DFT results

intermetallic MnCo3Pt2Ni2 (P-4m2, tetragonal), at 16 GPa
functional: r²SCAN+rVV10
magnetic moment: 1.41 μB per atom